First-principles data

| Compound | Symmetry | Functional | Modulus of elasticity in shear [GPa] | E [GPa] | expt. |
|---|---|---|---|---|---|
| cherepanovite (RhAs) | - | PBEsol | 69 | 184 | - |
| CaRh6GeBi3 | P-6m2, no. 187 | r2SCAN | 49 | 132 | - |
| NaSbF6 | Fm-3m, no. 225 | r²SCAN+rVV10 | 11 | 30 | - |
| YCu6O8I | Fm-3m, no. 225 | r2SCAN | 57 | 153 | - |
| MgVSi2O6 | C2/c, no. 15 | r²SCAN+U | 64 | 164 | - |
| K3OCl | Pnma | r²SCAN+rVV10 | 10 | 26 | - |
| Ca3Al2O6 | R-3, no. 148 | r²SCAN+rVV10 | 57 | 147 | Ca3Al2O6 (Pa-3): Young's modulus = 145 GPa |
| LaPd3Si2 | C2/m, no. 12 | r2SCAN | 52 | 137 | - |